The (111) surface of Ca8Rh (Fm-3m) (12.7 Å film) was studied in PET-OMat-S (machine-learned potential), where its surface energy equals 0.29 J/m².